{"formula": "GaN", "case": "pair made of a Cd dopant on a Ga site and a S dopant on a N site, charge +1, spin 1/2, about C1 symmetry, nucleus: Cd with 3 N at 2.10 to 2.21 Å and 1 S at 2.40 Å, part of the defect, 2.21 Å from the atom with the most spin", "xc": "PBEsol on HSE06 geometries", "remark": "the isotropic part lacks core polarization", "¹¹¹Cd isotropic hyperfine coupling constant [MHz]": 131, "b(¹¹¹Cd) [A∥ = a + 2b] [MHz]": -23.1}
{"formula": "aqueous species Sn(C2O4)2²⁻", "case": "seesaw, singlet, ligand bound by 4 carboxyl O; ligand, in any protonation state: oxalate", "xc": "ωB97M-V/SMD//B3LYP-D4 with 12 explicit outer waters", "total IAO charge on the outer water molecules [e]": -0.40}
{"formula": "amorphous Ga2O3", "case": "Ga atom (bonded to 5 O; 2.59 Å from the defect) at interstitial H (charge -1; as a hydroxyl; nearest metals Ga at 2.4 Å, Ga at 2.5 Å, Ga at 2.6 Å, Ga at 2.6 Å and Ga at 2.9 Å)", "xc": "HSE06 on r2SCAN geometries", "remark": "such values missed their lab check; a learned potential made the glass; metals trap two of the electrons; includes a lasting rearrangement of the glass", "⁷¹Ga quadrupolar coupling constant C_Q [MHz]": 24.1}
{"formula": "bixbyite O3Sc2", "case": "Co dopant on a Sc site, on the 8a site with 6 O neighbours at a mean 2.12 Å", "xc": "DFT-HSE06", "remark": "a charge may not be stable; a further charge may be stable; this method missed its lab check", "q_min (lowest stable charge state) [e]": -2}
{"formula": "AlH(CH3)2 on Al-terminated Ni2Al3(10-11)", "xc": "rev-vdW-DF2", "ΔZPE_ads [eV]": 0.04, "net charge of the adsorbed species by Bader analysis [e]": -0.32, "ΔΦ (after minus before adsorption) at one adsorbate per 1.21 nm² [eV]": 0.39, "maximum harmonic vibrational wavenumber of the adsorbate [1/cm]": 2988}
{"formula": "a Si vacancy near the interface of HfSiO4 on Si(001)", "case": "4.6 Å into the Si from interface 1, the upper (001) face of Si against HfSiO4, at a site bonded to 4 Si, Fermi level at the VBM of Si, against Si", "xc": "DFT-HSE06", "remark": "one site in one model; a nearby site is lower; a lower state of another sort isn't counted; not checked against measurements", "E^f (q = +2) [eV]": 3.42, "E^f (q = 0) [eV]": 3.27, "E^f (q = -2) [eV]": 5.12}
{"formula": "amorphous In-Ga oxide (In:Ga = 1:5)", "case": "O atom (bonded to 1 In and 2 Ga; 2.99 Å from the defect) at an O vacancy holding one H (charge +1; as H on metal; the missing O was bonded to 3 Ga; nearest metals Ga at 1.9 Å, Ga at 2.2 Å, Ga at 2.5 Å, Ga at 3.4 Å and Ga at 3.4 Å)", "xc": "HSE06 on r2SCAN geometries", "remark": "such values missed their lab check; a learned potential made the glass; includes a lasting rearrangement of the glass; the sign means little, as η is near 1", "¹⁷O C_Q [MHz]": 4.60}
{"formula": "Si(100)-(2×1), with one NH2 and one H on each dimer, and every NH2 on the same side of the row", "case": "band of the rock of CH3 bonded to Si (mixed with the antisymmetric Si-C stretch of CH3 bonded to Si; the 2nd highest in wavenumber of 3 such; 2 modes per cell) at the reacting site after the step N-H* + SiMe3(NMe2) → N-SiMe3* + HNMe2, 1.2 nm² cell", "xc": "r2SCAN+rVV10", "remark": "not checked against measurements; the product may have lower forms", "out-of-plane IR intensity per cell [km/mol]": 6.9}